DFT results

Calculations on the etch step *Ga + *NH2 + HF(g) → *Ga-F + NH3(g) (HF turning NH2 into NH3) on GaN(10-10) passivated with a single NH2 on every outermost Ga and a single H on every outermost N (0.99 nm² surface cell) with r2SCAN+rVV10 (remark: not checked against measurements; a barrierless path may exist; a higher saddle may lie on the way; the saddle covers only a later part of the step) yield an energy barrier measured from the path's initial state of 0.54 eV and a relative TS energy (separated reactants = 0) of -0.65 eV.
Calculations on the etch step (*Si)2(*SiCl)Si• + CHF3(g) → (*Si)2(*SiCl)SiF + CHF2(g) (the dangling bond taking F from CHF3) on Si(100)-(2×1):Cl with one Cl per dimer atom (1.18 nm² surface cell) with rev-vdW-DF2//r2SCAN+rVV10 (remark: r2SCAN+rVV10 missed its lab check on barriers; semilocal DFT tends to lower or remove radicals' barriers) yield a forward barrier from the adsorbed state of 0.74 eV, a relative TS energy (separated reactants = 0) of 0.57 eV, an E_a,rev (from adsorbed products) of 0.90 eV and an effective barrier (largest energy rise from an earlier to a later state along the pathway, including desorption) of 0.74 eV.
With RPBE//r2SCAN+rVV10, we obtain for the reaction O-H* + O-Hf(OH)3* → (O)2Hf(OH)2* + H2O (condensation; following O-H* + HfCl4 → O-HfCl3* + HCl and then O-HfCl3* + H2O → O-HfCl2(OH)* + HCl and then O-HfCl2(OH)* + H2O → O-HfCl(OH)2* + HCl and then O-HfCl(OH)2* + H2O → O-Hf(OH)3* + HCl; the grafted Hf is bonded to one O and two OH of the surface) on hydroxylated α-Al2O3(0001), with 15.3 bridging OH per nm² (1.37 nm² cell) (remark: not checked against measurements) a barrier height of 0.63 eV, an E_a,rev (from adsorbed products) of 0.33 eV and an overall reaction barrier, maximum energy rise from any state to a subsequent state, including product desorption of 1.11 eV.
Calculations on the reaction CH3O3S* + H2O → MeSO3H + OH* at a full inhibitor layer of methanesulfonic acid (bound by MeSO3H + OH* → CH3SO3* + H2O; 4.2 per nm²) on amorphous HfO2 with 6.7 OH per nm² (1.19 nm² cell) with ωB97M-V//r2SCAN+rVV10 (remark: r2SCAN+rVV10 missed its lab check on layers' densities and losses; a higher saddle may lie on the way; one patch of a glass that a learned potential made) yield an activation energy E_a referenced to the adsorbed state of 2.67 eV and an E_TS − E(separated reactants) of 1.65 eV.